clean 2×1 two-atomic-layer Ge film on Si(001), reaction Si2H6(g) → SiH3* + SiH3* (dissociative adsorption; the two halves go to neighbouring atoms of two dimers in one row) at whichever two nearby dimer atoms give the lowest path (bare Ge and bare Ge), 2.36 nm² cell | transition-state theory on r2SCAN+rVV10 (remark: this method missed its lab check on barriers) | log10(k/s⁻¹) from the adsorbed state at 800 °C: 7.5 | log10(k/s⁻¹) from the adsorbed state at 1000 °C: 8.2
the gas-phase dissociation GeCl(NMe2)2 → Ge(NMe2)2 + Cl | B2GP-PLYP-D3(BJ)//ωB97X-D3(BJ) (remark: not checked against measurements) | BDE at 0 K: 2.20 eV
neutral aqueous hydrolysis of SiF3–OSi(OSiH3)3 (a cluster mimicking SiO2) at the Si–O bond, 3 further explicit waters, in pure water, associative path | B3LYP-D4/C-PCM (remark: this method missed its lab check) | Gibbs energy change at 25 °C on going from the structure at the foot of the ωB97M-V barrier to the one at its top: 31.6 kJ/mol
BHOC(CH3)(CHC(CH3)(O))* → BH* + acac* on Mo(110), acac: acetylacetonate | harmonic transition-state theory on r2SCAN+rVV10//rev-vdW-DF2 (remark: the same calculation in rev-vdW-DF2 missed its lab check on barriers) | log10 of the forward rate constant in s⁻¹ at 200 °C: 3.9 | log10 of the forward rate constant in s⁻¹ at 300 °C: 5.5 | log10 of the forward rate constant in s⁻¹ at 400 °C: 6.6 | log10 of the reverse rate constant in s⁻¹ at 300 °C, per site at unit coverages: 2.4
NiSi (space group Pnma), (111) surface, outer planes as cut: Ni/Ni/Si/Ni at depths of 0.0/0.3/1.0/1.2 Å, axes: 5.2 × 3.4 × 5.6 Å | rev-vdW-DF2 (remark: not checked against measurements) | E_vac − EF: 4.70 eV [experiment: NiSi (Pnma): work function 4.84 eV (approximate value)]
zinc blende AlN with Hf on 18.8% of the cation sites and compensating vacancies on 6.25% of the cation sites, stress-free, one quasi-random Al36Hf9N48 cell | HSE06 on r2SCAN+rVV10 geometries (remark: not checked against measurements) | energy relative to the wurtzite-type (B4) structure: 98.9 meV per formula unit
CH3N(CH3)CH2CN(CH)CH3/CoAl(110) with mixed Al/Co termination | r2SCAN+rVV10//rev-vdW-DF2 (remark: the same calculation in rev-vdW-DF2 missed its lab check; the slab's lower magnetic state isn't used) | formation energy referenced to gas-phase CH4, NH3 and H2: 6.19 eV
wurtzite-type AlN containing O at 6.25% of anion sites and charge-balancing cation vacancies at 2.08% of cation sites, (0001) film at -3% biaxial strain, Al47N45O3 cell | DFT-r2SCAN (remark: the same calculation in r2SCAN+rVV10 missed its lab check) | ε∞ (E ⊥ c): 4.02 | extraordinary component of the high-frequency dielectric tensor, E ∥ c: 4.26
AlCp adsorbed on Al/Ni-terminated NiAl(110) | optB88-vdW//rev-vdW-DF2 (remark: the same calculation in rev-vdW-DF2 missed its lab check on binding energies) | harmonic-oscillator adsorption free energy at 10 Pa, 200 °C: -1.05 eV | harmonic-oscillator adsorption free energy at 10 Pa, 300 °C: -0.81 eV | harmonic-oscillator adsorption free energy at 10 Pa, 400 °C: -0.57 eV
amorphous InGaZnO4 of low density (5.24 g/cm³), Ga atom (bonded to 4 O; 3.77 Å from the defect) at an O vacancy holding one H (charge -1; as H on metal; the missing O was bonded to 1 In, 1 Ga and 1 Zn; nearest metals Ga at 1.8 Å, Zn at 2.1 Å, In at 2.3 Å, Zn at 2.9 Å and Zn at 3.2 Å) | HSE06 on r2SCAN geometries (remark: such values missed their lab check; a learned potential made the glass; it may ionize in a larger cell; metals trap two of the electrons, and in HSE06 such forms are almost never as stable as charge +1) | C_Q (e²qQ/h) of ⁷¹Ga: 15.9 MHz
Hf0.5Zr0.5O2 (polar orthorhombic Pca2₁) doped with Er on 18.8% of the cation sublattice and charge-balanced by vacancies on 4.69% of O sites, stress-free, one quasi-random Hf13Zr13Er6O61 cell, single domain, axis 1 the long one and 3 along the polarization as counted from fluorite | DFT-PBEsol (remark: not checked against measurements; a more distorted form of the stress-free polar phase is lower) | elastic stiffness C44: 66 GPa | elastic stiffness C55: 62 GPa | elastic stiffness C66: 84 GPa
CO2 adsorbed on bare Ru(0001), coverage 0.99 per nm², intact | vdW-DF2 | shortest C-Ru bond length between adsorbate and surface: 2.15 Å
(0001) surface of β-Si3N4 terminated by NH2 (6.0 nm⁻²) and NH (6.0 nm⁻²), etch step (*N)2(*NH)Sn(NH2) + HF(g) + H2O(g) → (*N)2(*NH)SnF + H2O(g) + NH3(g) (HF replacing NH2, with H2O as the proton's relay; Sn in place of the reacting Si atom), 1.50 nm² cell | transition-state theory on r2SCAN+rVV10 (remark: this method missed its lab check on barriers; the products lie above the transition state) | log10 of the rate constant of crossing the barrier in s⁻¹ (from an intermediate, 25 °C): 6.2 | log10 of the rate constant of crossing the barrier in s⁻¹ (from an intermediate, 250 °C): 9.0 | log10 of the rate constant of crossing the barrier in s⁻¹ (from an intermediate, 600 °C): 10.4
SiH2I2/Cu(111) | detailed balance with unit sticking on RPBE//rev-vdW-DF2 (remark: the same calculation in rev-vdW-DF2 missed its lab check on binding energies; an adsorbate has partly split; some starts fell apart, so it may be short-lived) | log₁₀ of the desorption rate coefficient in s⁻¹ at 200 °C: 9.5 | log₁₀ of the desorption rate coefficient in s⁻¹ at 300 °C: 10.7 | log₁₀ of the desorption rate coefficient in s⁻¹ at 400 °C: 11.4
dissociative attachment of a free electron to CdCl2 (gas phase, products CdCl⁻ and Cl) | r2SCAN-D4//ωB97X-D3(BJ) (remark: not checked against measurements) | 0 K thermochemical threshold energy: 1.61 eV
bare TiN(100) compared with a-Si3N4 terminated by 4.3 NH2 and 4.3 NH groups per nm², initial uptake of tricarbonyl(trimethylenemethane)ruthenium after the inhibitor bis(dimethylamino)dimethylsilane (100 Pa; a layer with a one-molecule gap in each cell wherever it stays), precursor at 10 Pa | transition-state theory on rev-vdW-DF2//r2SCAN+rVV10 (no better than guessing on published processes) (remark: this method missed its lab check on sticking probabilities; first steps on ideal surfaces, not a film's selectivity; one patch of a glass that a learned potential made; the limits are for a further step that takes 1 s or no time; the slab has a lower form; this approach missed its lab check on selectivity) | lower-bound log₁₀ uptake-rate ratio, TiN(100)/Si3N4, at 150 °C: 3.8 | lower-bound log₁₀ uptake-rate ratio, TiN(100)/Si3N4, at 250 °C: 0.6 | lower-bound log₁₀ uptake-rate ratio, TiN(100)/Si3N4, at 350 °C: -1.6 | upper bound on log10(r_TiN(100)/r_Si3N4) at 150 °C: 13.7 | upper bound on log10(r_TiN(100)/r_Si3N4) at 250 °C: 12.0 | upper bound on log10(r_TiN(100)/r_Si3N4) at 350 °C: 9.7
4H-SiC, Mn_i, 4H polytype, charge +1, no free-carrier scattering, 1e20 defects/cm³, averaged over directions | r2SCAN + T-matrix and Boltzmann transport (remark: this method missed its lab check on dopants that give free carriers; the defect's scattering is probably a little low) | κ_lat(200 K): 374 W/m-K | κ_lat(400 K): 157 W/m-K | κ_lat(600 K): 105 W/m-K
gaseous [Nb(NMe2)5]2 | PBE0-D3(BJ) | shortest Nb-N bond length (center to ligand): 1.981 Å | d_max(Nb-N), center to ligand: 2.042 Å | IAO atomic charge at the Nb center: 1.49 e | q(Nb) of the central atom from Bader analysis: 2.52 e | d(M···M), M = central atom: 6.387 Å
gas-phase dissociative ionization e⁻ + InCl2(OtBu) → InCl(OtBu) + Cl⁺ + 2 e⁻ | B2GP-PLYP-D3(BJ)//ωB97X-D3(BJ) (remark: not checked against measurements) | 0 K thermochemical threshold energy: 16.55 eV
zircon-type ZrSiO4, v_O, charge -1, spin 1/2, about Cs symmetry, nucleus: Zr with 7 O at 2.11 to 2.29 Å, 3.56 Å from the atom with the most spin | DFT-HSE06 (remark: hardly checked against measurements for such a metal; much of the isotropic part may be the PAW potential's error; the isotropic part is numerically unsure by about 3 MHz; the orbital term is left out, and may be large; the isotropic part lacks core polarization) | a_iso(⁹¹Zr): 5.21 MHz
monoclinic (P21/c) ZrO2 with Ti on 37.5% of the cation sites, stress-free, one quasi-random Zr20Ti12O64 cell | DFT-r2SCAN (remark: not checked against measurements) | shortest axis of the pseudocubic unit cell: 5.043 Å | length of the middle pseudocubic axis: 5.073 Å | long-axis lattice parameter of the pseudocubic cell: 5.296 Å
amorphous In-Ga-Zn oxide (In:Ga:Zn = 5:1:6), In atom (bonded to 5 O; 3.54 Å from the defect) at an O vacancy (charge 0; the missing O was bonded to 2 In, 1 Ga and 1 Zn; nearest metals Ga at 1.6 Å, In at 1.8 Å, Zn at 2.3 Å, In at 2.7 Å and In at 3.5 Å) | DFT-r2SCAN (remark: not checked against measurements; a learned potential made the glass; with the core hole its sign may differ) | initial-state contribution to the In 1s binding energy shift from the average over In atoms in the defect-free film: 0.02 eV | In 1s binding energy shift in the initial-state approximation, relative to the same atom without the defect: 0.11 eV
amorphous Al2O3 with 7.2 OH per nm², reaction O-H* + AlMe2(OiPr) → O-AlMe(OiPr)* + CH4 (AlMe2(OiPr) = isopropoxodimethylaluminium) at a full inhibitor layer of bis(dimethylamino)dimethylsilane (bound by SiMe2(NMe2)2 + H* → SiC4H12N* + C2H7N; 1.8 per nm²), 1.11 nm² cell | ωB97M-V//r2SCAN+rVV10 (remark: not checked against measurements; one patch of a glass that a learned potential made; the slab has a lower form) | transition-state energy relative to the separated reactants: -0.95 eV | ΔE‡ (from the adsorbed state): 1.02 eV | transition-state destabilization by the inhibitor (positive if raised), inhibited minus uninhibited surface at their respective best sites: 0.78 eV | ΔE_rxn (separated reactants → adsorbed products): -3.00 eV | energy of the separated products relative to the separated reactants: -2.64 eV
cubic Rh (space group Fm-3m), unsupported (100) film with a thickness of 0.76 nm, made, 4 atomic layers, with 6.9 H atoms/nm² adsorbed in an ordered layer on the top face, 300 K, current along [011] | RPBE on rescaled r2SCAN geometries (remark: not checked against measurements; functionals differ widely on its moments) | width-normalised ballistic conductance for a chemical potential shift of -0.2 eV: 15.8 G₀/nm | width-normalised ballistic conductance for a chemical potential shift of -0.1 eV: 18.7 G₀/nm | width-normalised ballistic conductance for a chemical potential shift of +0.1 eV: 13.2 G₀/nm | width-normalised ballistic conductance for a chemical potential shift of +0.2 eV: 11.3 G₀/nm
In–Pb pair (neutral atoms, isolated), lowest electronic state found, spin-unrestricted | scalar-relativistic Hartree-Fock (remark: unlike r2SCAN's) | net number of unpaired electrons at 2 Å: 3
gas-phase dissociative electron attachment e⁻ + AlMe(NCO) → AlMe + NCO⁻ | PBE0-D3(BJ)//ωB97X-D3(BJ) (remark: not checked against measurements) | 0 K thermochemical threshold energy: 0.46 eV
samarium-doped HfO2, monoclinic P21/c polymorph, 6.25% cation-site substitution, 1.56% of O sites vacant as compensation, stress-free, one quasi-random Hf30Sm2O63 cell | DFT-r2SCAN (remark: not checked against measurements; 4f levels left out) | calculated VBM–CBM gap (counting any defect levels): 4.42 eV
rhombohedral BaCu4As2 (space group R-3m), r2SCAN structure | PBEsol + Boltzmann transport with a constant mean free path (remark: the same calculation in r2SCAN missed its lab check) | weak-field ordinary Hall coefficient at 295 K with the magnetic field along the a axis: -6.80 ×10⁻¹⁰ m³/C | weak-field ordinary Hall constant at 295 K for a c-axis field (positive if hole-like): 7.25 ×10⁻¹⁰ m³/C | ordinary Hall coefficient R0 in the weak-field limit at 295 K, averaged over directions (negative for electron-like carriers): -2.11 ×10⁻¹⁰ m³/C
monoclinic CuAl (space group C2/m), N_i, cell with β = 125° | DFT-r2SCAN (remark: not checked against measurements) | formation energy relative to the most stable N site in the extreme Cu-rich limit, where a native defect has zero formation energy: 0.01 eV | formation energy relative to the most stable N site in the extreme Al-rich limit, where a native defect has zero formation energy: 0.46 eV | ΔEf relative to the most stable N site (midpoint chemical potentials): 0.24 eV
pristine W(110), tetrakis(tert-butoxo)hafnium adsorbed on a full inhibitor layer of ethanol (bound by EtOH → C2H5O* + ½ H2; 6.7 per nm²), 1.48 nm² cell | transition-state theory on r2SCAN+rVV10 (remark: not checked against measurements; with estimated vibrations) | log10 of the rate coefficient for molecular desorption in s⁻¹ at 150 °C: 12.8
a-SiO2 slab with 4.1 surface OH per nm², MoO2Br2 adsorbed on a full inhibitor layer of acetic acid (bound by AcOH + OH* → C2H3O2* + H2O; 3.4 per nm²), less one molecule per cell,, 1.45 nm² cell, gas at 10 Pa | transition-state theory on HSE06-D3(BJ)//r2SCAN+rVV10 (remark: not checked against measurements; one patch of a glass that a learned potential made; the slab has a lower form; with estimated vibrations) | lg θeq for molecular adsorption at 400 °C, with no reactions considered: -6.8
gas-phase reaction Ga(NMe2) → GaH + MeN=CH2 | PBE0-D3(BJ) (remark: not checked against measurements; the saddle lies below the separated products) | enthalpy of activation at 298 K (one step): 151.6 kJ/mol | one-step activation entropy at 298 K and 1 bar: 13 J/(mol K)